HISS gives an O vacancy near the monoclinic-HfO₂(001)/amorphous-SiO₂ interface (within non-crystalline SiO₂, 2.0 Å from interface no. 1) (remark: one site in one model; a metastable level in HSE06; a nearby site is lower; a lower state of another sort isn't counted; the same calculation in HSE06 missed its lab check) a transition level above valence band of monoclinic HfO2 (+1/0) of 4.87 eV.